DFT results

We ran HSE on ordered K0.5Na0.5Si4 [P2_1/c, No. 14] and found that its theoretical direct band gap is 0.37 eV.